Computed values

| crystal | space group | case | method | remark | theoretical min. direct gap [eV] |
|---|---|---|---|---|---|
| Ge₅Si₃ | Cm | -1% uniaxial strain along [010] | AM05 | doubtful: the gap is so narrow that the bands may be crossed or inverted | 0.088 |